Task: estimate the r2SCAN result for an O atom (bonded to 3 In and 1 Ga; 2.77 Å from the defect) at an O vacancy holding one H (charge -1; as H on metal; the missing O was bonded to 2 In and 1 Ga; nearest metals Zn at 1.5 Å, In at 1.9 Å, Zn at 2.1 Å, Zn at 2.6 Å and Ga at 3.0 Å) in a-InGaZnO4 (cooling rate 270 K/ps) (remark: such values missed their lab check; a learned potential made the glass; metals trap two of the electrons, and in HSE06 such forms are almost never as stable as charge +1; includes a lasting rearrangement of the glass).
Answer: quadrupole coupling C_Q of ¹⁷O -1.64 MHz and field-gradient asymmetry η 0.76